Computed values

At the RPBE level, H2S adsorbed on Mo(110), with half a layer of O in threefold hollows (2×1) (coverage 0.89 per nm², intact) (remark: not checked against measurements; at best metastable, as a reacted form is lower in r2SCAN+rVV10) shows an electronic adsorption energy ΔE_ads, exothermic negative of -0.16 eV. At the RPBE//rev-vdW-DF2 level, Al(acac)(CH3)2 on the Ru(0001) surface (acac: acetylacetonate) (remark: the same calculation in rev-vdW-DF2 missed its lab check; a pose with a barely broken bond is lower; some starts fell apart, so it may be short-lived) shows an adsorbate binding energy (negative = attractive) of 0.41 eV and a ΔE_form (ref. Al(s), CH4(g), H2O(g), H2(g)) of 6.20 eV. According to rev-vdW-DF2, SiF3I on the silicon-terminated (021) surface of C49-phase TiSi2 (lattice parameters a < c < b) (remark: this method missed its lab check) has an adsorbate binding energy (negative = attractive) of -0.30 eV and a ΔE_f [HF(g)/SiH4(g)/HI(g)/H2(g) reference] of -4.73 eV. At the r2SCAN+rVV10 level, MoF6 on unpassivated, bare Rh(111) (molecularly adsorbed at 1.01 per nm²) (remark: this method missed its lab check) shows an electronic adsorption energy ΔE_ads, exothermic negative of -1.44 eV.